Simulation summary

Ta at a Σ = 13 (431)[-111] symmetric tilt GB in face-centred cubic Cu (A = 0.98 nm² per solute) was studied in DFT (PBEsol) (remark: only its sign in r2SCAN was checked against measurements), where its Rice-Wang embrittlement energy per solute atom, signed negative for embrittlers and positive for cohesion enhancers, solute at its lowest-energy site on either fracture surface equals 0.36 eV.
An O atom (neighbours In at 2.13 Å (which has 5 O), In at 2.14 Å (5 O), In at 2.29 Å (5 O), In at 2.29 Å (5 O); 2.79 Å from the defect) at an O vacancy (charge +2; the missing O was bonded to 3 In and 1 Zn; nearest metals In at 2.0 Å, Zn at 2.2 Å, In at 2.2 Å, In at 2.9 Å and Zn at 3.1 Å) in amorphous 10:1:1 indium-gallium-zinc oxide (broadening = 1 eV, energy calibrated to expt. ZnO peak) was studied in r2SCAN with a full core hole (remark: not checked against measurements; a learned potential made the glass; includes a lasting rearrangement of the glass), where its X-ray absorption cross-section σ at O K-edge peak 1 of 2 equals 1.18 Mb and its O K-edge XAS peak cross-section (peak 2 of 2) equals 0.81 Mb.
the formation of the CO⁺/Cr(C2H4)(CO)3⁻ ion pair in electron collisions with free Cr(C2H4)(CO)4 molecules was studied in ωB97M-V//ωB97X-D3(BJ) (remark: not checked against measurements; the double hybrid and the other functionals disagree), where its minimum energy thermochemically required for the reaction at 0 K equals 14.23 eV.
Within r2SCAN meta-GGA, a Ga atom (bonded to 4 O; 2.89 Å from the defect) at an O vacancy holding one H (charge +1; as H on metal; the missing O was bonded to 1 Ga and 2 Zn; nearest metals Zn at 1.7 Å, Zn at 1.8 Å, Ga at 2.9 Å, Zn at 3.0 Å and Zn at 3.5 Å) in amorphous ternary oxide containing gallium and zinc in a mole ratio of 1 to 5 (remark: not checked against measurements; a learned potential made the glass; without the cell's charged background, about 0.2 eV higher per unit of positive charge; with the core hole its sign may differ) is found to have a Ga 1s XPS binding energy shift (initial-state approximation) referenced to the mean of all Ga sites in the defect-free film of 0.41 eV and an initial-state ΔBE(Ga 1s) vs. the same atom without the defect of 0.40 eV.